Compound & Symmetry & Case & Functional & Remark & Result \\
\hline
trigonal K$_{2}$Pd$_{2}$Sn & P-3m1, No. 164 & (0001) face & the study of adsorption in HSE06+D4 (starting from r2SCAN's structures) & - & HSE06+D4 adsorption energy of hydrogen -0.28 eV; E$_{ads}$ of CO (HSE06+D4) -0.87 eV; ΔΔE_ads(H − CO) with the D4-corrected HSE06 hybrid functional 0.59 eV \\
orthorhombic MgIn$_{2}$GeN$_{4}$ & Pmn2$_{1}$, No. 31 & (210) face, slab: large & the study of adsorption in HSE06+D4 (starting from r2SCAN's structures) & - & HSE06+D4 adsorption energy of hydrogen -1.66 eV \\
orthorhombic NbGaGe & Fdd2, No. 43 & (110) face & the study of adsorption in HSE06+D4 (starting from r2SCAN's structures) & - & HSE06+D4 adsorption energy of hydrogen -0.58 eV; HSE06+D4 adsorption energy of nitrogen -1.28 eV; HSE06-D4 adsorption energy of H relative to that of N 0.70 eV \\
trigonal Rh$_{3}$ZnAl$_{2}$ & P-3m1, No. 164 & (01-12) face & the study of adsorption in HSE06+D4 (starting from r2SCAN's structures) & - & HSE06+D4 adsorption energy of hydrogen -0.64 eV; E$_{ads}$ of CO (HSE06+D4) -2.222 eV; ΔΔE_ads(H − CO) with the D4-corrected HSE06 hybrid functional 1.58 eV \\
GaHf3N2 & P63/mmc & (0001) surface & the study of adsorption in HSE06+D4 (starting from r2SCAN's structures) & - & HSE06+D4 adsorption energy of hydrogen -1.56 eV \\
CuInSiS4 & I-4 & (100) surface & the study of adsorption in HSE06+D4 (starting from r2SCAN's structures) & at this coverage & HSE06+D4 adsorption energy of hydrogen 0.67 eV \\
monoclinic Ti$_{3}$MoB$_{4}$ & Pm, No. 6 & (101) face & the study of adsorption in HSE06+D4 (starting from r2SCAN's structures) & - & HSE06+D4 adsorption energy of hydrogen -1.608 eV \\
orthorhombic Zr$_{3}$SiO & Cmcm, No. 63 & (010) face & the study of adsorption in HSE06+D4 (starting from r2SCAN's structures) & - & HSE06+D4 adsorption energy of hydrogen -1.12 eV \\